First-principles data

Mo(allyl)Cp(CO)2/O2/CH3OH thermal ALD process for Mo on Mo(110), doses: 10 Pa for 2 s then 100 Pa for 10 s then 100 Pa for 10 s, with 5 s purges; a mean-field microkinetic model on optB88-vdW//rev-vdW-DF2 (worse than guessing on published processes) (remark: this model missed its lab check; the precursor already loosens a ligand as it lands; the model has no sink for the precursor's carbon, so any that stays limits growth; saturation is unsure, as dense layers rebuild the surface; the window has gaps); lower limit of the ALD temperature window (scanned from 50 to 400 °C) 225 °C
iPrCpH adsorbed on hydroxylated α-Al2O3(0001), with 15.3 bridging OH per nm², molecular adsorption, coverage 0.73 nm⁻²; HSE06-D3//r2SCAN+rVV10 (remark: not checked against measurements); adsorption energy, defined as E(adsorbate/surface) − E(surface) − E(free adsorbate) -0.88 eV
h-BN on monolayer MoS2, N atom (bonded to 3 B at 1.44 Å; 5.1 Å into the h-BN from the interface) in a stack; HSE06 ΔSCF on HSE06+D3(BJ) geometries (remark: atoms' shifts narrowly missed their lab check; one small model of the interface); core-level N 1s binding-energy shift (relative to the mean line inside the h-BN) 0.00 eV
NbAs in I41md, #109, free-standing 0.59 nm thick (001) film, asymmetric slab of 4 atomic layers, ordered H adlayer (8.3 atoms/nm²) on the Nb-terminated top surface; RPBE on rescaled r2SCAN geometries (remark: this method missed its lab check on elements' work functions); electron work function W, mean of the top and bottom sides 4.96 eV
gas-phase ligand exchange Cu(Me-amd) + AlCl3 → CuCl + Al(Me-amd)Cl2, Me-amd: N,N'-dimethylacetamidinate; ωB97X-D3(BJ); length of the first reactant's copper–nitrogen bond undergoing reaction 2.03 Å; Mayer bond order in reactant 1 of the Cu–N bond involved in the reaction 0.94; atomic charge of Cu in the first reactant from Hirshfeld population analysis 0.38 e; r(Al-Cl) for the reacting bond of reactant 2 2.07 Å; Mayer bond order of the reacting Al-Cl bond in the second reactant 1.27; Hirshfeld charge at the Al center of the second reactant 0.54 e
rutile TiO2 with 2 Al for Ti and 1 O vacancy in 8 formula units, one quasi-random cell, stress-free, space group Cm, the ideal rutile cell's axes a ≤ b; LDA (remark: not checked against measurements); a-axis lattice constant 4.521 Å; b 4.521 Å; c lattice parameter 2.918 Å; V per formula unit 29.81 Å^3; maximum lattice angle deviation from 90° 2.1 °
ZnO, layered hexagonal, buckling suppressed by constraint, Mg dopant on 16.7% of cation sites, epitaxially strained to the (0001) plane of the wurtzite phase at -1% biaxial strain, single Zn40Mg8O48 SQS; HSE06 on r2SCAN+rVV10 geometries (remark: not checked against measurements); energy relative to the wz film 332.7 meV per formula unit
nitrogen-on-oxygen substitutional defect in amorphous indium-gallium-zinc oxide (In:Ga:Zn molar ratio of 1:3:2), in place of an O atom that had two Ga neighbors at 1.82 and 1.83 Å and one Zn neighbor at 1.99 Å; HSE06 (remark: a learned potential made the glass; not checked against measurements, and a related check on crystals missed; one site in one model); charge-state transition level (−1/+1) referenced to the VBM 1.61 eV